Calculated properties

Within r2SCAN ΔSCF on r2SCAN+rVV10 geometries, an O atom (bonded to 2 O) of intact adsorbed O3 on bare NiAl(110) (coverage 1.08 per nm²) (remark: not checked against measurements; at best metastable, as a reacted form is lower) is found to have a core-level O 1s binding-energy shift (relative to O bonded to 2 O in gaseous O3, after adding the adsorbate-free surface's work function) of -10.42 eV, an initial-state part of the O 1s shift (relative to O bonded to 2 O in gaseous O3, after adding the adsorbate-free surface's work function) of -4.93 eV and a final-state (screening) part of the O 1s shift (relative to O bonded to 2 O in gaseous O3, after adding the adsorbate-free surface's work function) of -5.49 eV.

An O atom (of a hydroxyl; neighbours Zn at 2.11 Å (which has 3 O), In at 2.16 Å (5 O), Ga at 2.28 Å (5 O); H at 0.965 Å; 0.97 Å from the defect) at interstitial H (charge -1; as a hydroxyl; nearest metals Zn at 2.6 Å, In at 2.7 Å, Ga at 2.7 Å, Zn at 2.8 Å and Ga at 2.9 Å) in amorphous InGaZnO4 of low density (4.75 g/cm³) was studied in HSE06 ΔSCF on r2SCAN geometries (remark: a learned potential made the glass; metals trap two of the electrons, and in HSE06 such forms are almost never as stable as charge +1; includes a lasting rearrangement of the glass; without the cell's charged background, about 0.2 eV higher per unit of positive charge), where its core-level O 1s binding-energy shift (relative to its element's mean in the defect-free film) equals 1.26 eV.

An O atom (bonded to 1 Si at 1.63 Å and 2 Hf at 2.19 to 2.21 Å; 0.1 Å into the amorphous HfO2 from the SiO2/HfO2 interface nearest the channel's upper face) in a stack of HfO2/SiO2 on Si(001) (model 2) was studied in r2SCAN ΔSCF on HSE06 geometries (remark: atoms' shifts narrowly missed their lab check; one small model of the interface; includes this model's interface dipole), where its core-level O 1s binding-energy shift (relative to the mean line inside the amorphous SiO2 on the channel's upper face) equals -0.50 eV.

An O atom (in C4H9AlO; bonded to C and Al; accepting an H bond from O) of the adsorbed product of the step O-AlMe(OiPr)* + H → O-AlMe(OCMe2)* + H2 (earlier: AlMe2(OiPr) monomer binds at O-H and loses Me as CH4) on silanol-terminated SiO2 (α-cristobalite, (101) face) with 4.9 single ≡Si–OH sites per nm² (coverage 0.61 per nm²) was studied in PBEsol ΔSCF on r2SCAN+rVV10 geometries (remark: not checked against measurements; the product may have lower forms), where its core-level O 1s binding-energy shift (relative to O bonded to C and Al in gaseous AlMe2(OiPr)) equals 0.27 eV.

Within PBEsol ΔSCF on r2SCAN geometries, an O atom (bonded to 1 Ti at 1.96 Å and 2 Hf at 2.02 to 2.04 Å; 0.1 Å from the defect's centre; 1.9 Å into the monoclinic HfO2(010) from the electrode's outer plane) at an O vacancy (2.0 Å into the monoclinic HfO2(010) from the electrode's outer plane) in a stack of MIM structure with a monoclinic HfO2(010) dielectric, TiN(001) electrodes and 3.7 × 10¹⁴ cm⁻² of excess O (remark: atoms' shifts narrowly missed their lab check; one small model of the interface; includes a wider rearrangement of the stack; atoms move off their sites; the defect has rebonded away from its first site; the shift's zero is unsure by a few tenths of an eV) is found to have a core-level O 1s binding-energy shift (relative to the mean line 3 to 5.5 Å from the metal in the monoclinic HfO2(010) without the defect) of -0.24 eV, an initial-state part of the O 1s shift (relative to the mean line 3 to 5.5 Å from the metal in the monoclinic HfO2(010) without the defect) of 0.04 eV and a final-state (screening) part of the O 1s shift (relative to the mean line 3 to 5.5 Å from the metal in the monoclinic HfO2(010) without the defect) of -0.28 eV.

Within r2SCAN ΔSCF, an O atom (neighbours Ga at 1.97 Å (which has 5 O), Zn at 1.97 Å (4 O), In at 2.06 Å (4 O), In at 2.51 Å (4 O); 2.74 Å from the defect) at an O vacancy holding one H (charge +1; as H on metal; the missing O was bonded to 3 In and 1 Zn; nearest metals Zn at 1.9 Å, In at 2.1 Å, In at 2.5 Å, In at 2.6 Å and Zn at 3.5 Å) in amorphous In-Ga-Zn-O (In:Ga:Zn = 2:1:1) (remark: not checked against measurements; a learned potential made the glass; without the cell's charged background, about 0.2 eV higher per unit of positive charge) is found to have a core-level O 1s binding-energy shift (relative to its element's mean in the defect-free film) of 0.29 eV.

An O atom (bonded to 2 Si at 1.66 to 1.69 Å and 1 Zr at 2.49 Å; 0.6 Å into the amorphous SiO2 from the SiO2/ZrO2 interface nearest the channel's lower face) in a stack of ZrO2/SiO2 on Si(001) was studied in r2SCAN ΔSCF on HSE06 geometries (remark: atoms' shifts narrowly missed their lab check; one small model of the interface), where its core-level O 1s binding-energy shift (relative to the mean line inside the amorphous SiO2 on the channel's upper face) equals 0.47 eV.

Within PBEsol ΔSCF on HSE06 geometries, an O atom (bonded to 3 Al at 1.75 to 1.98 Å; 4.5 Å from the defect's centre; 1.9 Å into the amorphous Al2O3 from the interface) at an O vacancy (charge 0; 0.6 Å into the amorphous ZrO2 from the interface) in a stack of amorphous ZrO2 film on amorphous Al2O3 (remark: atoms' shifts narrowly missed their lab check; one small model of the interface; includes this model's interface dipole) is found to have a core-level O 1s binding-energy shift (relative to the mean line inside the amorphous ZrO2 without the defect) of 0.92 eV, an initial-state part of the O 1s shift (relative to the mean line inside the amorphous ZrO2 without the defect) of -0.13 eV and a final-state (screening) part of the O 1s shift (relative to the mean line inside the amorphous ZrO2 without the defect) of 1.05 eV.

An O atom (bonded to 2 Si at 1.58 to 1.82 Å with an angle of 89°; 2.4 Å from the defect's centre; 2.3 Å into the amorphous SiO2 from the interface) at interstitial O (charge -2; 4.1 Å into the amorphous SiO2 from the interface) in a stack of o-phase HfO2(100) on an amorphous SiO2 layer was studied in HSE06 ΔSCF (remark: atoms' shifts narrowly missed their lab check; one small model of the interface; atoms move off their sites; includes this model's interface dipole; not converged with the cell's size), where its core-level O 1s binding-energy shift (relative to the mean line inside the orthorhombic HfO2 without the defect) equals -1.26 eV.

An O atom (bonded to 3 Al at 1.75 to 1.88 Å; 5.2 Å into the amorphous Al2O3 from the interface) in a stack of amorphous Al2O3 film on amorphous SiO2 was studied in r2SCAN ΔSCF on HSE06 geometries (remark: atoms' shifts narrowly missed their lab check; one small model of the interface), where its core-level O 1s binding-energy shift (relative to the mean line inside the amorphous Al2O3) equals 0.00 eV.

Within r2SCAN ΔSCF on HSE06 geometries, an O atom (bonded to 2 Si at 1.63 to 1.65 Å with an angle of 132°; 3.3 Å from the defect's centre; 1.7 Å into the amorphous SiO2 from the interface) at an O vacancy (charge 0; 0.4 Å into the Si from the interface) in a stack of SiO2 on Si(001) (model 3) (remark: atoms' shifts narrowly missed their lab check; one small model of the interface) is found to have a core-level O 1s binding-energy shift (relative to the same atom without the defect) of 0.03 eV.

An O atom (neighbours Ga at 1.82 Å (which has 4 O), In at 2.11 Å (5 O), In at 2.27 Å (6 O); 2.36 Å from the defect) at interstitial H (charge -1; as H on metal; nearest metals In at 2.0 Å, Ga at 2.1 Å, In at 2.2 Å, Ga at 2.6 Å and Ga at 3.0 Å) in amorphous In-Ga-Zn-O (In:Ga:Zn = 2:2:1) was studied in HSE06 ΔSCF on r2SCAN geometries (remark: not checked against measurements; a learned potential made the glass; usually not the lowest form at this charge; without the cell's charged background, about 0.2 eV higher per unit of positive charge), where its core-level O 1s binding-energy shift (relative to its element's mean in the defect-free film) equals -0.41 eV.

Within LAK ΔSCF on r2SCAN geometries, an O atom (neighbours Ga at 1.88 Å (which has 5 O), Zn at 2.02 Å (5 O), In at 2.21 Å (6 O), In at 2.38 Å (4 O); 3.44 Å from the defect) at an O vacancy (charge 0; the missing O was bonded to 1 In, 1 Ga and 2 Zn; nearest metals Zn at 1.7 Å, In at 1.7 Å, Ga at 2.0 Å, Zn at 2.4 Å and Zn at 3.5 Å) in amorphous In-Ga-Zn-O (In:Ga:Zn = 2:1:3) (remark: not checked against measurements; a learned potential made the glass; it may ionize in a larger cell; includes a lasting rearrangement of the glass) is found to have a core-level O 1s binding-energy shift (relative to its element's mean in the defect-free film) of -0.42 eV.

Within PBEsol ΔSCF on r2SCAN+rVV10 geometries, an O atom (in CH2O2; bonded to C, and to Si of the surface) of reacted HCOOH (inserted into a surface Si-Si bond) on Cl-terminated Si(100)-(2×1) (one Cl per dimer atom) (coverage 0.85 per nm²) (remark: not checked against measurements; other products may be lower) is found to have a core-level O 1s binding-energy shift (relative to O bonded to C in gaseous HCOOH) of -1.61 eV.

Within HSE06 ΔSCF on r2SCAN+rVV10 geometries, an O atom (bonded to C and Hf; accepting an H bond from O) of intact adsorbed Hf(OMe)4 on OH-terminated amorphous HfO2 (6.7 OH nm⁻²) (coverage 0.84 per nm²) (remark: not checked against measurements; one small patch, and a learned potential made the glass) is found to have a core-level O 1s binding-energy shift (relative to O bonded to C and Hf in gaseous Hf(OMe)4) of -0.98 eV.

An O atom (neighbours Ga at 1.87 Å (which has 3 O), In at 2.06 Å (5 O), In at 2.15 Å (6 O); 3.54 Å from the defect) at an O vacancy holding one H (charge -1; as H on metal; the missing O was bonded to 2 In, 1 Ga and 1 Zn; nearest metals Ga at 1.9 Å, Zn at 1.9 Å, In at 2.1 Å, In at 2.3 Å and In at 3.7 Å) in amorphous In-Ga-Zn-O (In:Ga:Zn = 3:1:2) was studied in HSE06 ΔSCF on r2SCAN geometries (remark: not checked against measurements; a learned potential made the glass; metals trap two of the electrons, and in HSE06 such forms are almost never as stable as charge +1; without the cell's charged background, about 0.2 eV higher per unit of positive charge), where its core-level O 1s binding-energy shift (relative to its element's mean in the defect-free film) equals -0.14 eV.

Within PBEsol ΔSCF on r2SCAN geometries, a Zn_Ti center in rutile TiO2 (charge -2, atom: O with 2 Ti at 1.87 to 1.88 Å and 1 Zn at 2.07 Å, 2.1 Å from the defect) (remark: such values missed their lab check) is found to have a core-level O 1s binding-energy shift (relative to the perfect crystal) of -0.13 eV.

Within LAK ΔSCF on r2SCAN geometries, an O atom (neighbours Ga at 1.81 Å (which has 4 O), Ga at 1.83 Å (4 O), Zn at 2.04 Å (4 O); 2.28 Å from the defect) at an O vacancy (charge +2; the missing O was bonded to 1 Ga and 3 Zn; nearest metals Zn at 2.0 Å, Zn at 2.3 Å, Zn at 2.5 Å, Ga at 3.2 Å and Ga at 3.2 Å) in amorphous Ga-Zn oxide (Ga:Zn = 1:1) (remark: not checked against measurements; a learned potential made the glass; includes a lasting rearrangement of the glass; without the cell's charged background, about 0.2 eV higher per unit of positive charge) is found to have a core-level O 1s binding-energy shift (relative to its element's mean in the defect-free film) of 0.74 eV.

Within RPBE ΔSCF on r2SCAN+rVV10 geometries, an O atom (bonded to H and C, and to 2 Mo of the surface) of intact adsorbed iPrOH on Mo(110) surface with a 1/2 ML (2×1) oxygen overlayer in threefold sites (coverage 0.89 per nm²) (remark: not checked against measurements) is found to have a core-level O 1s binding-energy shift (relative to O bonded to H and C in gaseous iPrOH, after adding the adsorbate-free surface's work function) of 0.02 eV.

Within HSE06 ΔSCF on r2SCAN geometries, an O atom (neighbours Zn at 2.02 Å (which has 4 O), In at 2.13 Å (5 O), In at 2.23 Å (5 O), In at 2.26 Å (5 O); 2.54 Å from the defect) at interstitial H (charge -1; as H on metal; nearest metals In at 1.8 Å, In at 2.0 Å, In at 2.9 Å, In at 3.0 Å and Ga at 3.0 Å) in amorphous In-Ga-Zn oxide (In:Ga:Zn = 4:1:1) (remark: not checked against measurements; a learned potential made the glass; usually not the lowest form at this charge; without the cell's charged background, about 0.2 eV higher per unit of positive charge) is found to have a core-level O 1s binding-energy shift (relative to its element's mean in the defect-free film) of -0.65 eV.

Within RPBE ΔSCF on r2SCAN+rVV10 geometries, an O atom (bonded to C) of intact adsorbed CO2 on clean NiSi(010) slab (Miller indices referred to the Pnma cell with b shortest) (coverage 0.89 per nm²) (remark: not checked against measurements; the thin slab distorts; the surface is metastable, as it has a lower form) is found to have a core-level O 1s binding-energy shift (relative to O bonded to C in gaseous CO2, after adding the adsorbate-free surface's work function) of -6.14 eV.

An O atom (bonded to C, and to Ti of the surface; O-C 1.22 Å, O-surface Ti 2.14 Å; one of 2 alike) of intact adsorbed tricarbonyl(2,3-dimethylbutadiene)ruthenium on clean (100) surface of TiN (coverage 0.86 per nm²) was studied in r2SCAN ΔSCF on r2SCAN+rVV10 geometries (remark: not checked against measurements), where its core-level O 1s binding-energy shift (relative to O bonded to C in gaseous Ru(dmbd)(CO)3, after adding the adsorbate-free surface's work function) equals -4.09 eV, its initial-state part of the O 1s shift (relative to O bonded to C in gaseous Ru(dmbd)(CO)3, after adding the adsorbate-free surface's work function) equals -1.62 eV and its final-state (screening) part of the O 1s shift (relative to O bonded to C in gaseous Ru(dmbd)(CO)3, after adding the adsorbate-free surface's work function) equals -2.47 eV.

Be on Zr's site in monoclinic ZrO2 (P21/c) (charge -2, atom: O with 3 Zr at 2.06 to 2.15 Å, 2.4 Å from the defect) was studied in r2SCAN ΔSCF (remark: such values missed their lab check), where its core-level O 1s binding-energy shift (relative to the same site in the perfect crystal) equals -0.99 eV, its core-level O 1s binding-energy shift (relative to the mean over O's sites in the perfect crystal) equals -0.77 eV, its initial-state part of the O 1s shift (relative to the same site in the perfect crystal) equals -0.95 eV and its final-state (screening) part of the O 1s shift (relative to the same site in the perfect crystal) equals -0.04 eV.

An O atom (of a hydroxyl; neighbours In at 2.19 Å (which has 5 O), In at 2.25 Å (6 O), In at 2.42 Å (6 O); H at 0.979 Å; 0.98 Å from the defect) at an O vacancy holding two H (charge +2; as one H on metal and a hydroxyl; the missing O was bonded to 4 In; nearest metals In at 2.1 Å, In at 2.2 Å, In at 2.7 Å, In at 3.1 Å and In at 3.5 Å) in amorphous indium zinc oxide with an atomic In:Zn ratio of 2:1 was studied in LAK ΔSCF on r2SCAN geometries (remark: a learned potential made the glass; without the cell's charged background, about 0.2 eV higher per unit of positive charge), where its core-level O 1s binding-energy shift (relative to its element's mean in the defect-free film) equals 1.61 eV.